First-principles data

formula; method; remark; thermochemical onset at 0 K [eV]
dissociative electron ionisation of isolated Ta(NH2)5 (products: Ta(NH2)4, NH2⁺, 2 e⁻); PBE0-D3(BJ)//ωB97X-D3(BJ); not checked against measurements; 14.55
electron-impact ion-pair formation of Si⁺ and Cl⁻ from gas-phase SiCl; PBE0-D3(BJ)//ωB97X-D3(BJ); not checked against measurements; 9.09
H⁺ fragment ion production via e⁻ + ZrH2F → ZrHF + H⁺ + 2e⁻ in the gas phase; B2GP-PLYP-D3(BJ)//ωB97X-D3(BJ); not checked against measurements; 16.69
gas-phase dissociative ionization e⁻ + Ge(CH2SiMe3)Cl3 → GeCl3 + CH2SiMe3⁺ (rearranged) + 2 e⁻; B2GP-PLYP-D3(BJ)//ωB97X-D3(BJ); not checked against measurements; 9.93
electron-impact fragmentation of CoBr(CO) gas into the anion CoBr⁻ and the cation CO⁺; CCSD(T)//ωB97X-D3(BJ); "not checked against measurements; a ground state's spin is unsure"; 14.38
dissociative electron ionisation of an isolated ZrCl3(NCO) molecule into ZrCl3⁺, neutral NCO and 2 outgoing electrons; PBE0-D3(BJ)//ωB97X-D3(BJ); not checked against measurements; 12.81
dissociative ionization of gas-phase CoClBr by electron impact to give CoCl⁺ + Br + 2e⁻; ωB97M-V//ωB97X-D3(BJ); not checked against measurements; 12.25
gas-phase dissociative ionization e⁻ + LaCl2(OMe) → LaCl2 + OCH3⁺ (rearranged) + 2 e⁻; ωB97M-V//ωB97X-D3(BJ); not checked against measurements; 12.21
gas-phase dissociative ionization e⁻ + Nb(vinyl)Cl4 → NbCl4 + C2H3⁺ + 2 e⁻; ωB97M-V//ωB97X-D3(BJ); "not checked against measurements; far from the other functionals"; 10.35
gas-phase dissociative ionization e⁻ + AlMe2(NH3) → AlMe2 + NH3⁺ + 2 e⁻; r²SCAN-D4//ωB97X-D3(BJ); not checked against measurements; 10.82
the gas-phase dissociative ionization e⁻ + AlMe3(PMe3) → AlMe3 + PMe3⁺ + 2 e⁻; r²SCAN-D4//ωB97X-D3(BJ); not checked against measurements; 8.48
the gas-phase dissociative ionization e⁻ + IrO → Ir + O⁺ + 2 e⁻; ωB97M-V//ωB97X-D3(BJ); "not checked against measurements; includes a large, rough spin-orbit shift; a ground state's spin is unsure"; 18.33